DFT results

| formula | symmetry | system | functional | remark | result |
|---|---|---|---|---|---|
| MoS2 | - | sheet, +0.5% uniaxial strain along a shortest lattice vector | Stillinger-Weber (force field) | without LO-TO splitting | highest zone-center phonon 506 cm⁻¹ |
| monoclinic Sc₂In₂AlN₅ | C2/m, monoclinic | - | r2SCAN | - | formation energy -1.06 eV per atom |
| cubic In₃Bi | Fm3̄m, cubic | - | PBE | - | bulk modulus 33 GPa |
| W2Mo2S5Te3 | Cm | +1.5% biaxial strain in the (010) plane | PBE+D3(BJ) | - | lattice constant a 16.10 Å; lattice constant b 3.273 Å; lattice constant c 11.41 Å; density 7.144 g/cm³; mean distance to the nearest neighbour 2.486 Å; shortest distance from Mo to its first shell of neighbours 2.404 Å |
| monoclinic Hf₃NbTi₂N₆ | C2/m, monoclinic | - | PET-OMAD-S (machine-learned potential) | without LO-TO splitting | highest zone-center phonon 609 cm⁻¹ |
| monoclinic Au₂PdIn₃Sn₆ | Cm, monoclinic | - | PBEsol | - | density of states within about 0.4 eV of the Fermi level 0.428 states/eV per atom |
| rhombohedral CrRuPt₂Cd₂ | R3m, rhombohedral | - | PBE | doubtful | magnetic moment 0.34 μB per atom |
| titanium aluminum carbide 312 MAX phase | - | - | PBE | - | volume 12.8 Å³ per atom |